When the reaction Al(Cp)* → Al* + (Cp)* on Al-terminated Al3Ti(110) is calculated with rev-vdW-DF2 (remark: this method missed its lab check), the activation barrier from the adsorbed reactant is 0.79 eV and the energy of the transition state relative to the gas-phase reactant is -1.15 eV.
We ran rev-vdW-DF2 on the decomposition of surface-bound CCOH to surface-bound CCO and hydrogen adatom on Ru(10-11) (remark: this method missed its lab check) and found that its activation barrier from the adsorbed reactant is 1.03 eV.
When the elementary step Mo(CH2CHCH2)4* + * → Mo(CH2CHCH2)3* + CH2CHCH2* on Mo(110) is calculated with r2SCAN+rVV10//rev-vdW-DF2 (remark: the same calculation in rev-vdW-DF2 missed its lab check), the activation barrier from the adsorbed reactant is 0.64 eV and the energy of the transition state relative to the gas-phase reactant is -2.31 eV.
When the reaction CH* → C* + H* on Al/Sc-terminated Al3Sc(111) precovered with 13.8 Al per nm² (lateral cell area: 1.16 nm²) is calculated with rev-vdW-DF2 (remark: this method missed its lab check on clean surfaces' barriers), the activation barrier from the adsorbed reactant is 1.53 eV, the reverse activation barrier from the separately adsorbed products is 0.81 eV and the energy of the transition state less that on the clean surface, both relative to the gas is -0.55 eV.
We ran RPBE//rev-vdW-DF2 on the reaction Rh(acac)(cod)* → Rh(CH3C(O)CHC(CH2)O)(cod)* + H* on Rh(111) precovered with 5.1 H per nm² (1.57 nm² cell, acac: acetylacetonate, cod: 1,5-cyclooctadiene) (remark: the reactant is unbound in this method, so this means little) and found that its activation barrier from the adsorbed reactant is 0.58 eV.
We ran r2SCAN+rVV10//rev-vdW-DF2 on the reaction Mo(NH2)(CO)3* → Mo(NH)(CO)3* + H* on Mo/N-terminated β-Mo2N(001) (remark: the same calculation in rev-vdW-DF2 missed its lab check) and found that its activation barrier from the adsorbed reactant is 1.15 eV.
When the elementary step cyclo[CCCHCHCH]_ads → CHCHCHCC_ads at the Ni/Si-terminated NiSi(111) surface is calculated with RPBE//rev-vdW-DF2 (remark: the surface itself rearranges), the activation barrier from the adsorbed reactant is 2.29 eV.
We ran r2SCAN+rVV10//rev-vdW-DF2 on H loss from SiH3N(C(CH3)(NCH(CH3)2))(CH(CH3)2)* to give SiH2N(C(CH3)(NCH(CH3)2))(CH(CH3)2)* and H* on Ni-terminated δ-Ni2Si(100) (cell with b < a < c) (remark: the same calculation in rev-vdW-DF2 missed its lab check; it probably has a faster way to split) and found that its activation barrier from the adsorbed reactant is 0.00 eV and its energy of the transition state relative to the gas-phase reactant is -3.19 eV.
When CHCCHCHCC dissociation into CHCCH and CHCC on the Si-terminated (011) surface of PtSi (lattice axes b < a < c) is calculated with RPBE//rev-vdW-DF2, the activation barrier from the adsorbed reactant is 2.63 eV.
We ran optB88-vdW//rev-vdW-DF2 on the reaction CH3N(CH)CH2CH2N(CH3)CH3* → CH3N(C)CH2CH2N(CH3)CH3* + H* on Al/Ni-terminated NiAl(110) (remark: the same calculation in rev-vdW-DF2 missed its lab check) and found that its activation barrier from the adsorbed reactant is 0.88 eV.
We ran optB88-vdW//rev-vdW-DF2 on the ligand-loss step Al(N(CH3)2)3Cl(ad) → Al(N(CH3)2)2Cl(ad) + N(CH3)2(ad) on the Al-terminated RuAl(100) slab (remark: the same calculation in rev-vdW-DF2 missed its lab check) and found that its activation barrier from the adsorbed reactant is 0.62 eV.
We ran rev-vdW-DF2 on the elementary step *Nb(N(CH3)2)4 → *Nb(N(CH3)2)3 + *N(CH3)2 over the Si-terminated NbSi2 (10-12) facet (remark: this method missed its lab check) and found that its activation barrier from the adsorbed reactant is 0.31 eV.
When the reaction Ti(N(CH3)2)(Cp)* → Ti(N(CH3)2)* + (Cp)* on Si/Ti-terminated C54-TiSi2(131) (axes a < b < c) is calculated with r2SCAN+rVV10//rev-vdW-DF2 (remark: the same calculation in rev-vdW-DF2 missed its lab check; a much lower path may exist; the saddle is mainly another motion than the bond's breaking), the activation barrier from the adsorbed reactant is 2.27 eV.
We ran rev-vdW-DF2 on CHNH* -> HCN* + H* on IrSi(011) with Si termination, in the b < a < c setting (remark: this method missed its lab check) and found that its activation barrier from the adsorbed reactant is 1.65 eV.
We ran RPBE//rev-vdW-DF2 on the reaction Zr(N(CH3)2)(Cp)* → Zr(N(CH3)2)* + (Cp)* on Si-terminated ZrSi2(021) (axes c < a < b) (remark: the barrier may be too low, as DFT didn't follow the whole path; a much lower path may exist) and found that its activation barrier from the adsorbed reactant is 1.35 eV.
We ran optB88-vdW//rev-vdW-DF2 on the dissociation of adsorbed Al(C2H5)3I into adsorbed Al(C2H5)2I and C2H5 on the Al-terminated Al3Ta(110) surface (remark: the same calculation in rev-vdW-DF2 missed its lab check; the saddle is mainly another motion than the bond's breaking) and found that its activation barrier from the adsorbed reactant is 0.37 eV.
When the surface step OSiO(ads) → SiO(ads) + O(ads) on CsCl-structured RuSi(110) with mixed Ru/Si termination is calculated with optB88-vdW//rev-vdW-DF2 (remark: the same calculation in rev-vdW-DF2 missed its lab check; the surface itself rearranges; a pose that displaces a surface atom is lower), the activation barrier from the adsorbed reactant is 1.24 eV.
When CH2N* → CH2* + N* on TiN(100) (N/Ti-terminated) is calculated with rev-vdW-DF2 (remark: this method missed its lab check; a much lower path may exist), the activation barrier from the adsorbed reactant is 2.72 eV.
We ran RPBE//rev-vdW-DF2 on the elementary step CH3NH2* → CH3* + NH2* on CoSi(100) with mixed Co/Si termination (remark: only an estimate, as no saddle converged) and found that its activation barrier from the adsorbed reactant is 1.95 eV and its energy of the transition state relative to the gas-phase reactant is 1.13 eV.
When the reaction Ta((CH3)3CN)(N(CH3)2)2(NH2)* → Ta((CH3)3CN)(N(CH3)2)2(NH)* + H* on N-terminated ε-TaN(10-11) is calculated with RPBE//rev-vdW-DF2, the activation barrier from the adsorbed reactant is 0.51 eV.
We ran RPBE//rev-vdW-DF2 on the reaction C2H6* → 2 CH3* on Si-terminated NiSi2(111) (remark: the reactant is unbound in this method, so this means little) and found that its activation barrier from the adsorbed reactant is 2.21 eV.
We ran optB88-vdW//rev-vdW-DF2 on the reaction Si(CH3)(N(C(CH3)(NCH3))(CH3))* → SiN(C(CH3)(NCH3))(CH3)* + CH3* on Ir(111) (remark: the same calculation in rev-vdW-DF2 missed its lab check) and found that its activation barrier from the adsorbed reactant is 1.60 eV.
We ran optB88-vdW//rev-vdW-DF2 on *CoHCl → *CoCl + *H on the Al/Co-terminated CoAl(110) facet (remark: the same calculation in rev-vdW-DF2 missed its lab check; the program warned about an electronic state) and found that its activation barrier from the adsorbed reactant is 0.06 eV.
We ran rev-vdW-DF2 on the decomposition of surface-bound NH2 to surface-bound NH and hydrogen adatom on Cu(111) (remark: this method missed its lab check) and found that its activation barrier from the adsorbed reactant is 1.43 eV.